Computed values

crystal	symmetry	functional	remark	result
hexagonal intermetallic Y3Mg3Pd2Ga	P-62m, hexagonal	DFT (r2SCAN)	-	width of hyperbolic range 0.00 eV; mean interband ε2 from 800 to 2500 nm 36
monoclinic lithium dysprosium zirconium sulfide Li2Dy2ZrS6	C2/m, monoclinic	r2SCAN shifted to the HSE06 gap	-	refractive index at long wavelengths 2.44; electronic permittivity 5.94; refractive index at 589 nm 2.62; birefringence at long wavelengths 0.180; birefringence at 589 nm 0.234; onset of direct absorption at 1 per μm 3.18 eV
triclinic calcium niobium vanadium oxide Ca2NbVO6	P-1, triclinic	r2SCAN+U	-	elastic constant (C44) 83.1 GPa; elastic constant (C55) 83.8 GPa; elastic constant (C66) 125 GPa; elastic constant (C14) 10.1 GPa; elastic constant (C15) -6.0 GPa; elastic constant (C16) 3.8 GPa
orthorhombic sodium copper arsenide Na2CuAs	Cmcm, orthorhombic	hybrid DFT (HSE06)	-	calculated band gap 1.29 eV
monoclinic C5H6ClN3O3	P2_1/c, monoclinic	r2SCAN+rVV10	-	electrons per atom (filled shells, N 2p) 3.1; band centre from the valence band top (filled shells, N 2p) -6.52 eV; electrons per atom (filled shells, Cl 3p) 5.1; band centre from the valence band top (filled shells, Cl 3p) -3.35 eV
monoclinic Ge2La6SSe3	C2/m, monoclinic	r2SCAN+rVV10	-	states at the Fermi level per eV per atom of its element (La 5d) 0.47; states at the Fermi level per eV per atom of its element (La 4f) 0.075; states at the Fermi level per eV per atom of its element (Ge 4s) 0.001; states at the Fermi level per eV per atom of its element (Ge 4p) 0.13; states at the Fermi level per eV per atom of its element (Se 4p) 0.051; states at the Fermi level per eV per atom of its element (S 3p) 0.034
hexagonal zirconium iridium phosphide Zr6IrP2	P-62m, hexagonal	DFT (r2SCAN)	-	volume 19.3 Å³ per atom
AgCuInF6	C2/c	r2SCAN+U	-	volume 14.6 Å³ per atom
CsCu2TcCl8	C2/m	r2SCAN+rVV10	-	site moments (Cu) 0.39 μB; site moments (Tc) 1.94 μB
trigonal BiKO6Te	P312, trigonal	DFT (r2SCAN)	-	electrons per atom (filled shells, K 3p) 6.0; band centre from the valence band top (filled shells, K 3p) -10.13 eV; electrons per atom (filled shells, Bi 6s) 1.0; band centre from the valence band top (filled shells, Bi 6s) -8.56 eV; electrons per atom (filled shells, Bi 6p) 1.1; band centre from the valence band top (filled shells, Bi 6p) -3.59 eV
monoclinic lanthanum bismuth indium selenide LaBiIn2Se4	P2/m, monoclinic	r2SCAN+rVV10	-	bulk modulus 39 GPa
monoclinic Ge2La2Si	C2/m, monoclinic	DFT (r2SCAN)	metallic, and in good metals electrons carry most of the heat	bulk over shear modulus 1.94; longitudinal sound speed 4.41 km/s; transverse sound speed 2.44 km/s; mean sound speed 2.72 km/s; Debye temperature 277 K; minimum lattice thermal conductivity 0.61 W/(m K)